Simulation summary

formula  symmetry  system  functional  remark  result
La$_3$In$_2$Ga$_2$  C2/m  -  PBEsol  without LO-TO splitting  highest zone-center phonon 227 cm-1
Fe$_3$O$_4$  I4$_1$/amd  Re dopant on a Fe site ($\mathrm{Re_{Fe}}$) (6-fold site), 1 out of 12  r²SCAN  doubtful  density of states within about 0.4 eV of the Fermi level 0.485 states/eV per atom; spin polarisation near the Fermi level -99.98 %; net spin moment of the cell 47 μB; largest spin moment on one atom 3.902 μB
barite (BaSO$_4$)  -  (100) face, 8.8 Å thick  optB88-vdW  -  electron affinity 0.5 eV
Ba5La3S8  R-3m  Sr substituting for Ba (site 2 of 3), 1 in 10  SG4  doubtful: it includes the strain energy of another functional's geometry  substitution energy -0.2 eV
SnPt$_2$STe$_3$Se$_2$  Cm  -  MS1  doubtful: it includes the strain energy of another functional's geometry  formation energy -0.3 eV/atom
MAX-phase Ti$_2$GaC  -  Br dopant on a C site ($\mathrm{Br_{C}}$), 1 out of 8  HSE06  doubtful  substitution energy 4.4 eV
Ni$_6$Cu$_3$Sn$_2$Sb  P-3m1  Pd dopant on a Ni site ($\mathrm{Pd_{Ni}}$) (next to 4 Cu, 1 Sb and 3 Sn), 1 out of 24  HSE06  -  substitution energy -0.5 eV
Cd3HgSe4  Amm2  -  Stillinger-Weber (force field)  -  bulk modulus 53 GPa
Hf3AlN  Cmcm  -  PBEsol  -  elastic Debye temperature 387.3 K
Ba$_3$W$_2$O$_9$  R-3c  Zn dopant on a W site ($\mathrm{Zn_{W}}$), 1 out of 4  r²SCAN  -  net spin moment of the cell 4 μB; largest spin moment on one atom 0.740 μB
HfSn$_2$S$_2$Se$_4$  -  2D sheet  r²SCAN  -  ionization potential 6.2 eV
VW  Pm-3m  -  r2SCAN+SOC  -  density of states within about 0.4 eV of the Fermi level 0.883 states/eV per atom